Calculations on wurtzite GaN with Sb on 4.17% of the cation sites (stress-free, one quasi-random Ga46Sb2N48 cell) with r2SCAN+rVV10 (remark: not checked against measurements) yield an ε_⊥^S (static, E ⊥ c) of 11.29 and a clamped static relative permittivity along the c axis of 12.56. Calculations on wurtzite AlN alloyed with Zn and Ta at 8.33% and 4.17% of the cation sites, respectively (stress-free, one quasi-random Al42Zn4Ta2N48 cell) with r²SCAN yield an ε_⊥^S (static, E ⊥ c) of 8.38 and a clamped static relative permittivity along the c axis of 9.97. Calculations on wurtzite GaN with Li on 8.33% of the cation sites and Ta on 8.33% of the cation sites (stress-free, one quasi-random Ga40Li4Ta4N48 cell) with r2SCAN+rVV10 (remark: not checked against measurements) yield an ε_⊥^S (static, E ⊥ c) of 10.71 and a clamped static relative permittivity along the c axis of 14.93. Calculations on wurtzite ZnO alloyed with Na and Y at 4.17% and 4.17% of the cation sites, respectively (stress-free, one quasi-random Zn44Na2Y2O48 cell) with HSE06 (remark: not checked against measurements) yield an ε_⊥^S (static, E ⊥ c) of 8.16 and a clamped static relative permittivity along the c axis of 9.76.